Computed values

Formula & Space group & Case & Theory & Result \\
\hline
Sc3In2N5 & C2/m & Zr substituting for In, 1 in 6 & DFT (PBEsol) & cell length a 10.63 Å; b 3.208 Å; length of lattice vector c 7.842 Å; average bond length at the dopant site (6 nearest neighbors) 2.235 Å; relative change in volume per atom -0.361 % \\
Sc5InN6 & C2/m & (100) surface, 9.5 Å film & DFT (PBE) & calculated band-gap energy 0.56 eV \\
In3Al2GaP5As & P1 & - & DFT (PBE) & average volume per atom 23.9 Å3/atom \\
YSc2InN4 & I-4m2, #119 & (100) slab, 11.6 Å thick & hybrid DFT (HSE06) & VBM depth below vacuum 4.18 eV \\
CoCu4 & C2/m & - & DFT (PBE) & total magnetic moment per atom 0.27 μB per atom \\
W2MoS6 & Cm & sheet, 1 layer & HSE06@PBE & calculated band-gap energy 2.44 eV \\
Ti2WMoSi4 & Pmm2, #25 & - & DFT (PBEsol) & cell length a 3.049 Å; b 8.008 Å; length of lattice vector c 4.691 Å \\
InGa2PSb2 & I-4m2, #119 & (100) slab, 4.3 Å thick & PBEsol+D3(BJ) & CBM depth below vacuum 4.05 eV \\